Calculated properties

tungsten, diffusion of W-site Zr via W vacancies, path: the lowest for long-range travel by r²SCAN (remark: the same calculation in PBEsol missed its lab check) → lowest principal component of the activation elastic dipole tensor, transition state minus the orientation average of the ground state (positive if the crystal expands) -4.5 eV, intermediate principal value of the saddle-point elastic dipole tensor relative to the orientation-averaged ground state (positive = expansive) 3.2 eV, largest principal value of the saddle-point elastic dipole tensor relative to the orientationally averaged ground-state dipole tensor (positive for lattice expansion) 5.5 eV
sinoite (disilicon dinitride oxide), Sb hopping between interstitial positions, path: the lowest for long-range travel along one line, charge -1 by HSE (remark: a rival form or path lies close; not checked against measurements) → lowest principal component of the activation elastic dipole tensor, transition state minus the orientation average of the ground state (positive if the crystal expands) -3.1 eV, intermediate principal value of the saddle-point elastic dipole tensor relative to the orientation-averaged ground state (positive = expansive) 4.0 eV, largest principal value of the saddle-point elastic dipole tensor relative to the orientationally averaged ground-state dipole tensor (positive for lattice expansion) 18.1 eV
c-boron nitride, diffusion of B-site Ca via B vacancies, path: the lowest for long-range travel, charge -4 by r²SCAN (remark: not checked against measurements) → lowest principal component of the activation elastic dipole tensor, transition state minus the orientation average of the ground state (positive if the crystal expands) -25.6 eV, intermediate principal value of the saddle-point elastic dipole tensor relative to the orientation-averaged ground state (positive = expansive) 1.5 eV, largest principal value of the saddle-point elastic dipole tensor relative to the orientationally averaged ground-state dipole tensor (positive for lattice expansion) 25.9 eV
gallium(III) phosphide, Au hopping between interstitial positions, path: the lowest for long-range travel, charge -1 by HSE (remark: a rival form or path lies close; not checked against measurements) → lowest principal component of the activation elastic dipole tensor, transition state minus the orientation average of the ground state (positive if the crystal expands) -7.3 eV, intermediate principal value of the saddle-point elastic dipole tensor relative to the orientation-averaged ground state (positive = expansive) -2.8 eV, largest principal value of the saddle-point elastic dipole tensor relative to the orientationally averaged ground-state dipole tensor (positive for lattice expansion) 6.7 eV
α-titanium, diffusion of Ti-site Pt via Ti vacancies, path: the lowest for long-range travel within one plane by RPBE (remark: a rival form or path lies close; the same calculation in PBEsol missed its lab check) → lowest principal component of the activation elastic dipole tensor, transition state minus the orientation average of the ground state (positive if the crystal expands) -2.0 eV, intermediate principal value of the saddle-point elastic dipole tensor relative to the orientation-averaged ground state (positive = expansive) 0.6 eV, largest principal value of the saddle-point elastic dipole tensor relative to the orientationally averaged ground-state dipole tensor (positive for lattice expansion) 5.3 eV
argutite (germanium oxide), He hopping between interstitial positions, path: the lowest for long-range travel along one line, charge 0 by GGA-PBEsol (remark: not checked against measurements) → lowest principal component of the activation elastic dipole tensor, transition state minus the orientation average of the ground state (positive if the crystal expands) -0.1 eV, intermediate principal value of the saddle-point elastic dipole tensor relative to the orientation-averaged ground state (positive = expansive) 0.9 eV, largest principal value of the saddle-point elastic dipole tensor relative to the orientationally averaged ground-state dipole tensor (positive for lattice expansion) 0.9 eV
3C-SiC [F-43m], Pt migration by the interstitial mechanism, path: the lowest for long-range travel, charge +2 by GGA-PBEsol (remark: a rival form or path lies close; not checked against measurements) → lowest principal component of the activation elastic dipole tensor, transition state minus the orientation average of the ground state (positive if the crystal expands) -31.0 eV, intermediate principal value of the saddle-point elastic dipole tensor relative to the orientation-averaged ground state (positive = expansive) 0.8 eV, largest principal value of the saddle-point elastic dipole tensor relative to the orientationally averaged ground-state dipole tensor (positive for lattice expansion) 11.5 eV
aluminum arsenide, He hopping between interstitial positions, path: the lowest for long-range travel, charge 0 by HSE (remark: not checked against measurements) → lowest principal component of the activation elastic dipole tensor, transition state minus the orientation average of the ground state (positive if the crystal expands) -2.1 eV, intermediate principal value of the saddle-point elastic dipole tensor relative to the orientation-averaged ground state (positive = expansive) 3.0 eV, largest principal value of the saddle-point elastic dipole tensor relative to the orientationally averaged ground-state dipole tensor (positive for lattice expansion) 3.0 eV